Calculations on an In atom (bonded to 4 O; 3.54 Å from the defect) at an O vacancy (charge 0; the missing O was bonded to 1 In, 1 Ga and 2 Zn; nearest metals Ga at 1.6 Å, Zn at 1.8 Å, In at 2.2 Å, Zn at 2.6 Å and Ga at 3.5 Å) in amorphous InGaZnO4 of low density (5.53 g/cm³) with r²SCAN (remark: such values missed their lab check, which had only other elements; a learned potential made the glass) yield a C_Q (e²qQ/h) of ¹¹⁵In of -182 MHz and an asymmetry η<sub>Q</sub> of the quadrupole coupling tensor of 0.78.

Calculations on an In atom (bonded to 6 O; 3.24 Å from the defect) at interstitial H (charge +1; as a hydroxyl; nearest metals In at 2.5 Å, In at 2.7 Å, In at 2.7 Å, Ga at 2.8 Å and Ga at 2.9 Å) in amorphous InGaO_x (In/Ga = 3/1) with r²SCAN (remark: such values missed their lab check, which had only other elements; a learned potential made the glass; includes a lasting rearrangement of the glass) yield a C_Q (e²qQ/h) of ¹¹⁵In of 204 MHz and an asymmetry η<sub>Q</sub> of the quadrupole coupling tensor of 0.39.

Calculations on an In atom (bonded to 5 O; 3.50 Å from the defect) at an O vacancy (charge 0; the missing O was bonded to 4 Ga; nearest metals Ga at 1.3 Å, Ga at 1.6 Å, Ga at 2.3 Å, Ga at 2.3 Å and Ga at 3.4 Å) in amorphous In-Ga oxide (In:Ga = 1:5) with HSE06 on r2SCAN geometries (remark: such values missed their lab check, which had only other elements; a learned potential made the glass) yield a C_Q (e²qQ/h) of ¹¹⁵In of 336 MHz.

With HSE06 on r2SCAN geometries, we obtain for an In atom (bonded to 5 O at 2.05 to 2.39 Å) in amorphous InGaO_x (In/Ga = 2/1) (defect-free quenched configuration #2) (remark: such values missed their lab check, which had only other elements; a learned potential made the glass; the sign means little, as η is near 1) a C_Q (e²qQ/h) of ¹¹⁵In of -286 MHz.